Calculated properties

According to TPSS, Pb3Mg3SSe5 (space group P3m1) has an electron effective mass of 0.33 m_e.
According to r2SCAN meta-GGA, the lanthanum palladium copper silicide La2Pd3CuSi4 (space group P-4m2) has an atomic volume of 18.1 Å³ per atom.
At the MACE-MPA-0+D3(BJ) (machine-learned potential) level, the lutetium tantalum oxide LuTaO4 (space group I4_1/amd) shows a frequency of the lowest Γ-point optical mode (negative values denote imaginary frequencies) of 39.84 cm⁻¹.
At the DFT (PBEsol) level, CaBe2Ge2-type YIr2Si2 (+2.4% uniaxial strain along [001], other dimensions held) shows a density of electronic states g(E) within roughly 0.2 eV on either side of the Fermi level of 0.535 states/eV per atom, a strain-induced change in total energy of 7.936 meV atom⁻¹ and a uniaxial stress (tension positive) of 6.444 GPa.
According to MS1, intermetallic Co2NiPd (space group P4/nmm) (on the lattice of Co2PtPd) has a magnetic moment of 1.20 Bohr magnetons per atom.
At the SCAN level, intermetallic MnGa2Al6 (space group P-62m) (P-62m order with 0% unlike pairs) shows a density of electronic states g(E) within roughly 0.4 eV on either side of the Fermi level of 0.361 states/eV per atom.
At the r2SCAN+D3(BJ) level, Rb2LiAsF6 (space group Fm-3m) (-3.6% uniaxial strain along [001]) shows an atomic volume of 14.3 Å³ per atom.
According to rev-vdW-DF2, Zr2MoTe6 (space group C2/m) has an average distance from the Mo site to its 6 nearest neighbors of 2.802 Å.
According to PET-OMat-S (machine-learned potential), intermetallic V2Co3Ni3 (space group Pmmm) has a bulk modulus B_0 of 215 GPa.
According to MS2, the tantalum molybdenum oxide Ta2MoO8 (space group Cmm2) (+2.4% biaxial strain in the (100) plane) has an atomic volume of 14.3 Å³ per atom.
According to WC, PbCuPt2O6 (space group Cmmm) has a calculated E_gap of 0.00 eV.
At the HSE06 hybrid DFT level, CuHgGe2P3As (space group P1) shows a density of electronic states g(E) within roughly 0.2 eV on either side of the Fermi level of 0.380 states/eV per atom.